Calculated properties

As5 Bi1 Nb6 O30 (P-4) / r2SCAN+rVV10 / volume: 12.4 Å^3/atom
Cu1 Hf1 (Cmcm) / r2SCAN / volume: 16.8 Å^3/atom
O6 Rb1 W2 (Pmma) / r2SCAN / volume: 13.8 Å^3/atom
Sr7PbCu24O32 (Pmmm) / r2SCAN+U / volume: 13.3 Å^3/atom